First-principles data

Within r2SCAN meta-GGA, hexagonal YMnGe (P6̄2m, hexagonal) is found to have a bulk modulus of 81 GPa. tetragonal GaTi₄Ge₃Te₄ (P4̄2m, tetragonal) was studied in r2SCAN meta-GGA, where its mean atomic volume equals 21.5 Å³ per atom. Within r2SCAN+rVV10, the (100) surface of zinc-blende BP (F-43m) (remark: may be polar) is found to have a surface energy σ of 2.64 J m⁻². tetragonal BaPt₂Zn₂ (I4/mmm, tetragonal) was studied in r2SCAN meta-GGA, where its net magnetic moment μ equals 0.00 Bohr magnetons per atom. Within r2SCAN meta-GGA, monoclinic Be₂GaGeSiN₅ (P2₁, monoclinic) is found to have a bulk modulus of 215 GPa. Within r2SCAN+rVV10, tetragonal CuPuOS (P4/nmm, tetragonal) (remark: the magnetic order is undecided) is found to have a largest local moment of 4.30 μ_B and a saturation magnetic polarisation Js of 0.94 T. Within r2SCAN+rVV10, against HSE06's band edges, calcium substituting for dysprosium (Ca_Dy) in orthorhombic CsDyZnSe₃ (Cmcm, orthorhombic) (remark: 4f levels left out) is found to have an acceptor ionization energy of 0.41 eV and an energy separation between the deepest defect level and the nearest band edge of 0.41 eV. tetragonal AcNiC₂(110) (P4/nmm, tetragonal) (alternative termination, non-spin-polarized) was studied in r2SCAN meta-GGA, where its surface energy σ equals 0.67 J m⁻².